Computed values

formula & case & functional & remark & electromechanical coupling kt² [%] \\
\hline
wurtzite GaN co-doped with Be (4.17% of cation sites) and Hf (4.17% of cation sites) & zero stress, one Ga₄₄Be₂Hf₂N₄₈ special quasirandom structure (SQS) & DFT-HSE06 & not checked against measurements & 1.9 \\
wurtzite ZnO with Na on 25% of the cation sites and B on 25% of the cation sites & stress-free, one quasi-random Zn24Na12B12O48 cell & DFT (LDA) & not checked against measurements & 9.7 \\
wurtzite ZnO doped with Zr (4.17% of cation sites), charge-compensated by cation vacancies (4.17% of cation sites) & zero stress, one Zn₄₄Zr₂O₄₈ special quasirandom structure (SQS) & DFT-PBEsol & not checked against measurements; the gap is narrow, which makes responses unsure & 5.6 \\